DFT results

* GaAl₃P₄ (P4̄3m), carbon dopant on an aluminum site, chemically ordered alloy: DD-RSH-CAM nearest-neighbour distance dNN of C (neighbour: P), charge +1 1.97 Å, displacement of C from the lattice site in charge state +1 0.02 Å, nearest-neighbour distance dNN of C (neighbour: P), charge 0 1.88 Å, displacement of C from the lattice site in charge state 0 0.48 Å, nearest-neighbour distance dNN of C (neighbour: P), charge -1 1.83 Å, displacement of C from the lattice site in charge state -1 0.83 Å